DFT results

compound  system  theory  remark  result
single gas-phase pair of neutral B and Sb atoms  lowest-energy electronic solution found, head-on encounter, energy as E_CM  scalar-relativistic LDA  not checked against measurements  closest-approach distance at 1000 eV 0.4017 angstrom; closest-approach distance at 3000 eV 0.2541 angstrom
an isolated pair of neutral O and S atoms  lowest electronic state found, head-on collision, by centre-of-mass energy  scalar-relativistic CCSD(T)  not checked against measurements  closest-approach distance at 1000 eV 0.3301 angstrom; closest-approach distance at 3000 eV 0.1997 angstrom
single gas-phase pair of neutral Co and Kr atoms  lowest-energy electronic solution found, head-on encounter, energy as E_CM  scalar-relativistic MP2  not checked against measurements  closest-approach distance at 30 eV 1.274 angstrom; closest-approach distance at 100 eV 1.012 angstrom; closest-approach distance at 300 eV 0.799 angstrom; closest-approach distance at 1000 eV 0.577 angstrom; closest-approach distance at 3000 eV 0.4001 angstrom
an isolated pair of neutral Ti and Nb atoms  lowest electronic state found, head-on collision, by centre-of-mass energy  scalar-relativistic LDA  not checked against measurements  closest-approach distance at 1 eV 1.511 angstrom; closest-approach distance at 3 eV 1.471 angstrom; closest-approach distance at 10 eV 1.373 angstrom; closest-approach distance at 30 eV 1.224 angstrom; closest-approach distance at 100 eV 1.007 angstrom; closest-approach distance at 300 eV 0.798 angstrom
single gas-phase pair of neutral F and Te atoms  lowest-energy electronic solution found, head-on encounter, energy as E_CM  scalar-relativistic CCSD(T)  not checked against measurements  closest-approach distance at 1 eV 1.495 angstrom; closest-approach distance at 3 eV 1.441 angstrom; closest-approach distance at 10 eV 1.325 angstrom; closest-approach distance at 30 eV 1.163 angstrom; closest-approach distance at 100 eV 0.945 angstrom; closest-approach distance at 300 eV 0.711 angstrom
single gas-phase pair of neutral Li and Br atoms  lowest-energy electronic solution found, head-on encounter, energy as E_CM  scalar-relativistic CCSD(T)  not checked against measurements; less sure, as one determinant describes the pair poorly  closest-approach distance at 3000 eV 0.1678 angstrom
an isolated pair of neutral Rb and Rh atoms  lowest electronic state found, head-on collision, by centre-of-mass energy  scalar-relativistic CCSD(T)  not checked against measurements  closest-approach distance at 1000 eV 0.659 angstrom; closest-approach distance at 3000 eV 0.4689 angstrom
single gas-phase pair of neutral Mo and Tc atoms  lowest-energy electronic solution found, head-on encounter, energy as E_CM  scalar-relativistic PBE0  not checked against measurements  closest-approach distance at 1 eV 1.641 angstrom; closest-approach distance at 3 eV 1.584 angstrom; closest-approach distance at 10 eV 1.472 angstrom; closest-approach distance at 30 eV 1.318 angstrom; closest-approach distance at 100 eV 1.106 angstrom; closest-approach distance at 300 eV 0.901 angstrom